Computed values

GGA-PBEsol gives TaNb2P3 [C2/m] a density of states within about 0.4 eV of the Fermi energy of 0.579 states/eV per atom.

PBE+D3(BJ) predicts that SbVTe4 [Pmn21] (-3% biaxial strain in the (001) plane) has a density of states within about 0.4 eV of the Fermi energy of 0.674 states/eV per atom.

GFN1-xTB (tight binding) predicts that ReMo3S8 [No. 25] ((010) plane strained biaxially by -1.5%) (remark: doubtful: it relaxed to a cell whose proportions differ from the given one's by over 8%) has a density of states within about 0.4 eV of the Fermi energy of 0.228 states/eV per atom, an E_strained − E_unstrained of 4.612 meV atom⁻¹ and a ⟨σ∥⟩ (tension positive) of -2.762 GPa.

GGA-PBE predicts that VTi2HfO8 [No. 47] (-2% [001] uniaxial strain) (remark: doubtful: the average over energy may be far from the value at the Fermi level itself, and can even change the other way) has a density of states within about 0.4 eV of the Fermi energy of 0.235 states/eV per atom.

PBE+D3(BJ) predicts that Mo2WNbS8 [No. 25] ((010) plane strained biaxially by -2%) has a density of states within about 0.4 eV of the Fermi energy of 0.237 states/eV per atom, an E_strained − E_unstrained of 12.52 meV atom⁻¹ and a ⟨σ∥⟩ (tension positive) of -5.880 GPa.

LDA gives HgCuAg2As2S6 [No. 1] a density of states within about 0.4 eV of the Fermi energy of 0.358 states/eV per atom.

optB88-vdW gives Ag17La2 [No. 166] (at the lattice parameters of La2Zn17) a density of states within about 0.4 eV of the Fermi energy of 0.433 states/eV per atom.

GGA-PBEsol gives ScTaSbP [P-6m2] (P-6m2 order with 30% unlike pairs) a density of states within about 0.4 eV of the Fermi energy of 0.400 states/eV per atom.

GGA-PBEsol predicts that HfTiCrN3 [No. 156] has a density of states within about 0.4 eV of the Fermi energy of 0.339 states/eV per atom and a largest local spin magnetic moment μ_spin of 2.058 Bohr magnetons.

r²SCAN predicts that spinel Co3S4 (under +3.6% shear between [110] and [001]) has a density of states within about 0.4 eV of the Fermi energy of 0.652 states/eV per atom.

LDA gives Mo3TaS5Te3 [No. 6] (+2.4% axial strain along [100] at fixed cross-section) a density of states within about 0.4 eV of the Fermi energy of 0.315 states/eV per atom.

LDA predicts that β-MoTe2 (-0.5% [010] uniaxial strain) has a density of states within about 0.4 eV of the Fermi energy of 0.359 states/eV per atom.

GGA-PBE predicts that ordered TiW0.5Mo0.5Al6 [No. 139] (under an applied pressure of 9 GPa) has a density of states within about 0.4 eV of the Fermi energy of 0.302 states/eV per atom.

GGA-PBEsol gives W5TaCN5 [No. 156] a density of states within about 0.4 eV of the Fermi energy of 0.443 states/eV per atom.

LDA predicts that TaCrN2 [No. 123] (without spin polarization) has a density of states within about 0.4 eV of the Fermi energy of 0.960 states/eV per atom and an energy relative to the FM-initialized state of 321.8 meV per Cr atom.

AM05 predicts that VNaPO5 [No. 15] (ferromagnetically ordered) has a density of states within about 0.4 eV of the Fermi energy of 0.248 states/eV per atom, a near-EF spin polarization of 97.22 % and a largest local spin magnetic moment μ_spin of 0.990 Bohr magnetons.

r2SCAN+D3(BJ)-ATM predicts that Hf3SnSe8 [P-3m1] has a density of states within about 0.4 eV of the Fermi energy of 0.118 states/eV per atom.

optB88-vdW predicts that ReMo3Se8 [No. 25] has a density of states within about 0.4 eV of the Fermi energy of 0.248 states/eV per atom.

GGA-PBEsol predicts that Al2Ta3Ti3C4 [No. 156] ((10-10) plane strained biaxially by +0.5%) has a density of states within about 0.4 eV of the Fermi energy of 0.309 states/eV per atom, an E_strained − E_unstrained of 0.914 meV atom⁻¹ and a ⟨σ∥⟩ (tension positive) of 2.125 GPa.

GGA-PBEsol predicts that ZrNi6Si6 [P6/mmm] has a density of states within about 0.4 eV of the Fermi energy of 0.565 states/eV per atom.

r²SCAN gives Nb2HfC3 [No. 12] (C2/m-ordered, unlike-pair fraction 44%) a density of states within about 0.4 eV of the Fermi energy of 0.305 states/eV per atom.

GGA-PBEsol predicts that NbHfN2 [No. 2] has a density of states within about 0.4 eV of the Fermi energy of 0.272 states/eV per atom.

PBE+D3(BJ) gives ordered MoSe0.75Te1.25 [No. 6] ((001) plane strained biaxially by -1%) a density of states within about 0.4 eV of the Fermi energy of 0.335 states/eV per atom, an E_strained − E_unstrained of 2.321 meV atom⁻¹ and a ⟨σ∥⟩ (tension positive) of -1.568 GPa.

MS2 gives Ni3CoSi8 [No. 221] ((110) plane strained biaxially by -0.8%) (remark: doubtful) a density of states within about 0.4 eV of the Fermi energy of 0.147 states/eV per atom.